DFT results

Crystal, Space group, Functional, Result
Zr3Pd4BiAs3, I222, r²SCAN, average distance from Bi to its 4 nearest neighbors 2.767 Å
ZnGaSnBi2Sb, Imm2, r²SCAN, average distance from Bi to its 4 nearest neighbors 2.832 Å
ZnPbBiSb, Cc, r²SCAN, average distance from Bi to its 4 nearest neighbors 2.872 Å
Sc2LaBiO6, Cc, GGA-PBEsol, average distance from Bi to its 4 nearest neighbors 2.299 Å; average distance from La to its 4 nearest neighbors 2.412 Å